Computed values

DFT-LDA run on ZrCoPtZn (F-43m), on the lattice of ZrCoNiZn finished: theoretical bandgap = 0.00 eV
hybrid DFT (HSE06) run on LaRh2SiAs (I4mm) finished: theoretical bandgap = 0.00 eV
N12-SX run on chalcostibite CuSbS2, +2.4% equibiaxial strain in (100) finished: theoretical bandgap = 1.37 eV [measured: unstrained CuSbS2 (Pnma): band gap = 1.5 eV]
DFT (PBEsol) run on BeCdZn2S4 (R3m) finished: theoretical bandgap = 1.71 eV